DFT results

Crystal  Space group  Functional  Result
CaGaAlSe4  No. 125  r2SCAN+rVV10  bulk modulus K 40 GPa
ThNi5  P6/mmm  r²SCAN  Vzz at the Th nucleus 13.1 ×10²¹ V/m²; η of the EFG at Th 0.00; Th NQCC (absolute value) 988 MHz; frequency of the uppermost Th NQR line 296 MHz
Cu2CrTi3S8  No. 166  r²SCAN  Cr NQCC (absolute value) 4.58 MHz; frequency of the uppermost Cr NQR line 2.29 MHz; Vzz at the Ti nucleus -1.61 ×10²¹ V/m²; η of the EFG at Ti 0.42; Ti NQCC (absolute value) 9.59 MHz; frequency of the uppermost Ti NQR line 2.02 MHz
RhTi3Te6  R-3  r²SCAN  wavelength at the reflectance minimum 440 nm; dip reflectance 40 %